chromium nickel phosphide CrNiP (No. 189) by DFT (PBEsol) → lowest zone-center optical phonon frequency (negative if imaginary) 153.1 cm⁻¹
Pb3SnCl4I4 (No. 1) by hybrid DFT (HSE06) (remark: doubtful: it includes the strain energy of another functional's geometry) → mixing energy relative to PbClI and SnClI in the C2/m structure 1.408 meV/atom
Sn2Ge2SeTe3 (No. 160) by r2SCAN+rVV10 → formation enthalpy -0.19 eV atom⁻¹
cadmium indium aluminum oxide CdInAlO4 (No. 74), using the MgInAlO4 cell parameters by DFT (r2SCAN) → mean nearest-neighbor separation 1.951 angstrom, Cd-site bond length averaged over the 4 nearest neighbours 2.102 angstrom
Hf3GaN2 (Immm) by DFT (r2SCAN) (remark: without LO-TO splitting) → highest optical phonon frequency at Γ 506 cm⁻¹
GaHg2CuTeSe2S (No. 1) by hybrid DFT (HSE06) → electron band mass 0.06 m0
Ga2Al2SbAs3 (No. 25) by DFT (r2SCAN) → lowest zone-center optical phonon frequency (negative if imaginary) 60.18 cm⁻¹
Rb2TeO2F4 (No. 87) by SevenNet-l3i5 (machine-learned potential) → elastic tensor component C44 6.27 GPa, Poisson's ratio (Hill) 0.251, polycrystalline P-wave velocity 2.231 km s⁻¹, polycrystalline transverse sound velocity 1.286 km s⁻¹, Debye temperature ΘD from the average sound velocity 154.7 K